## monoclinic Y2NiGa [P2_1/m]
r²SCAN results
shear modulus: 26 GPa
elastic modulus (E): 69 GPa

## trigonal HgSb2 [P-3m1]
r²SCAN results
net magnetic moment μ: 0.00 Bohr magnetons per atom

## Dy2SeS [R3m], (01-18) surface
r²SCAN results
surface energy γ: 1.01 J m-2

## AuSn3Se2 [I4/mmm], (110) surface
r²SCAN+rVV10 results
surface energy γ: 0.42 J m-2

## triclinic Bi4Ru6O19 [P1]
r²SCAN results
ΔE_f: -1.14 eV atom⁻¹

## orthorhombic HfTiRe [Imma]
r²SCAN results
net magnetic moment μ: 0.00 Bohr magnetons per atom

## La4TiN5 [I4]
r²SCAN results
ρ_calc: 6.67 g/cc
energy above the lowest-energy combination of other phases: 102 meV/atom
energy of cohesion: 5.95 eV atom⁻¹
density of states at the Fermi level: 0.22 per eV per atom

## cubic GeSi7 [P-43m], (211) face
r²SCAN+rVV10 results
surface energy γ: 1.67 J m-2

## Ir2Pt [P-3m1]
r²SCAN+rVV10 results
bulk modulus K: 350 GPa

## hexagonal perovskite Ba5Nb4O15
an optimally tuned hybrid (PBE-based) results
tuned percentage of short-range HF exchange: 23.2 %
Wannier spread Ω of the orbital used for tuning: 1.47 Å²

## orthorhombic GdFe2SiC [Cmcm], (112) face
r²SCAN results
E_ads(O) from r2SCAN: -1.507 eV

## tetragonal Ga2SiS [I-42d]
a search for surface states (r²SCAN+rVV10) results
remark: may differ on a face or cut of like energy
calculated band gap narrowing due to unoccupied surface states: 0.41 eV
calculated extent of occupied surface states into the band gap: 0.08 eV
calculated combined extension of occupied and unoccupied surface states into the gap: 0.49 eV

## rhombohedral CsTe2O6 [R-3m], (02-21) face
r²SCAN results
surface energy γ: 0.71 J m-2

## tetragonal MgRhGe [P4/nmm]
r²SCAN results
shear modulus: 45 GPa
elastic modulus (E): 120 GPa

## cubic Co3Be5 [Im-3m], slab: large
r²SCAN results
E_ads(O) from r2SCAN: -1.727 eV

## LuAgSe2 [P212121]
r²SCAN+rVV10 results
ΔE_f: -1.35 eV atom⁻¹

## monoclinic Mn4Fe3Al [C2/m], (31-2) face
r²SCAN results
surface energy γ: 2.01 J m-2

## hexagonal Sc2GaS [P6_3/mmc]
r²SCAN+rVV10 results
ρ_calc: 4.15 g/cc
energy above the lowest-energy combination of other phases: 99 meV/atom
energy of cohesion: 4.99 eV atom⁻¹
density of states at the Fermi level: 0.58 per eV per atom

## hexagonal Mo2Ge2C [P6_3/mmc]
r²SCAN results
net magnetic moment μ: 0.00 Bohr magnetons per atom

## monoclinic Ca3Ga2P4 [C2/c]
HSE06 results
calculated minimum direct energy gap: 1.79 eV
calculated E_g (with SOC): 1.68 eV

## monoclinic Ag8Hg3Ge4MoO16 [C2]
HSE06 results
calculated E_gap: 1.01 eV

## tetragonal Li4OBr2 [I4/mmm]
r²SCAN results
net magnetic moment μ: 0.00 Bohr magnetons per atom

## YRhAg [Cmcm], (130) surface
r²SCAN results
surface energy γ: 1.11 J m-2

## tetragonal CdInAlTe4 [I-4]
HSE06 results
calculated E_gap: 2.12 eV